Simulation summary

| Compound | Theory | Valence band offset E_v(BaMg2As2) − E_v(Cu2MgSiSe4) [eV] | Conduction band offset E_c(BaMg2As2) − E_c(Cu2MgSiSe4) [eV] |
|---|---|---|---|
| P-3m1 BaMg2As2(0001)/Pmn21 Cu2MgSiSe4(010) interface | r2SCAN+rVV10 with HSE06 band edges | 0.821 | 0.278 |